First-principles data

Compound; Space group; System; Functional; Remark; Result
cubic diamond (C); -; Sb_C, charge 0, spin 1/2, about C3v symmetry, nucleus: C with 4 C at 1.54 to 1.55 Å, 6.13 Å from the atom with the most spin; PBEsol on HSE06 geometries; the cell is far too small for this state; "isotropic ¹³C hyperfine coupling a 37.1 MHz; axial ¹³C hyperfine coupling b (A∥ = a + 2b) 0.04 MHz; net spin on the atom (in its Voronoi cell) 0.007 electrons"
monoclinic ZrO2, space group P21/c, doped with neodymium (6.25% of cation sites) and containing 1.56% compensating oxygen vacancies; -; epitaxial constraint: polar phase (111), biaxial strain +2%, orientation of lowest energy for this phase, 1 SQS, Zr30Nd2O63; PBEsol; not checked against measurements; energy relative to the polar Pca21 film -9.1 meV per formula unit
4H-SiC; P63mc; Ge_Si–B_C pair, ground-state structure at each charge state q; DD-r2SCAN; not checked against measurements; "lowest principal value of the elastic dipole (positive if it expands the crystal) (charge -1, Fermi level at the valence band top) 10.1 eV; middle principal value of the elastic dipole (positive if it expands the crystal) (charge -1, Fermi level at the valence band top) 10.6 eV; highest principal value of the elastic dipole (positive if it expands the crystal) (charge -1, Fermi level at the valence band top) 14.7 eV"
P_Ru in a-Ru37Ta37N26; -; unweighted average over sites; PBEsol on r2SCAN geometries; "not checked against measurements; a learned potential made the glass; only 2 sites gave a value"; substitution energy (against bulk P and bulk Ru) -1.09 eV
bare W(110) surface; -; ordered monolayer of the phosphonic acid C11H26NO3P (R-PO(OH)2 → RPO3H* + ½ H2, R = 11-aminoundecyl), molecular coverage 4.72 nm⁻², 1 per periodic cell; optB88-vdW on rev-vdW-DF2 geometries; "not checked against measurements; noisy by about 0.05 eV"; work function of the uncoated surface 5.07 eV
BiSbTe3; P2/m; Cr_Sb, alloy with ordered site occupancies; DD-RSH-CAM; "a further charge may be stable; this method missed its lab check"; "highest stable charge 0.00 e; lowest stable charge -1 e"
tetragonal SrTiO3; I4/mcm; Pt on Ti's site, charge -1, spin 1/2, about C1 symmetry, nucleus: Ti with 6 O at 1.79 to 2.03 Å, 3.93 Å from the atom with the most spin; PBEsol on HSE06 geometries; "not checked against measurements; some of the distortion may be the host's own"; quadrupole coupling eQVzz/h of ⁴⁷Ti -24.9 MHz
surface Al(CH3)Cl splitting into AlCl and CH3, all adsorbed, on Al/Rh-terminated RhAl(110) precovered with 5.9 Al(CH3) per nm²; -; slab cell with a surface area of 1.01 nm²; rev-vdW-DF2; "this method puts whole depositions too far uphill; the layer rearranges into a higher form than its reference, and a lower one may exist"; reaction energy (each species adsorbed separately) 1.25 eV